Simulation summary

| Formula | Space group | Case | Theory | Remark | Result |
|---|---|---|---|---|---|
| strontium gallium nitride (Sr3Ga3N5) | P-1, no. 2 | P substituting for N (site 2 of 5), 1 in every 20 substituted | DD-r2SCANH | - | calculated widest gap in the density of states around EF 2.917 eV; calculated energy gap between occupied and unoccupied states 2.917 eV |
| Pt8In intermetallic | I4/mmm, no. 139 | (100) face, slab thickness = 8.4 Å | HSE12s | - | calculated electronic band gap 0.00 eV |
| BiF16Fe2Sb3 | Cm, no. 8 | - | HSE06 | - | calculated electronic band gap 3.62 eV |
| NbCuSn intermetallic | Pnma, no. 62 | (010) face, slab thickness = 5.8 Å | r2SCAN+D3(BJ)-ATM | - | electronic density of states near the Fermi level (within about 0.2 eV) 0.551 states/eV per atom |
| Ba2H2Se (10-11) surface | P-3m1, no. 164 | slab thickness = 10.4 Å | SCAN+rVV10 | doubtful: it includes the strain energy of another functional's geometry | surface energy per unit area 0.78 J m⁻² |
| ZrTi5C6 | C2/m | - | PBEsol | - | calculated electronic band gap 0.00 eV |
| ZrAu intermetallic | P4/nmm, no. 129 | Ag substituting for Au, 1 in every 16 substituted | HSE06 | doubtful: it includes the strain energy of another functional's geometry | energy of substitution 0.85 eV |
| ScPt2Zn | I-4m2 | (100) surface, 5.7 Å film | SCAN+rVV10 | doubtful: it includes the strain energy of another functional's geometry | surface energy per unit area 2.14 J m⁻² |